Computed values

Crystal & System & Method & Remark & Initial-state O 1s binding-energy shift (relative to its element's mean in the defect-free film) [eV] & Initial-state O 1s binding-energy shift (relative to the same atom without the defect) [eV] \\
\hline
amorphous-phase InGaZnO4 & O atom (neighbours Ga at 1.91 Å (which has 4 O), Zn at 2.09 Å (5 O), Zn at 2.12 Å (4 O), In at 2.17 Å (5 O); 2.63 Å from the defect) at an O vacancy holding one H (charge +1; as H on metal; the missing O was bonded to 2 In and 2 Zn; nearest metals In at 2.0 Å, Zn at 2.2 Å, Zn at 2.2 Å, In at 2.6 Å and Zn at 3.2 Å) & r2SCAN & not checked against measurements; a learned potential made the glass; without the cell's charged background, about 0.2 eV higher per unit of positive charge; with the core hole its sign may differ & 0.66 & 0.39 \\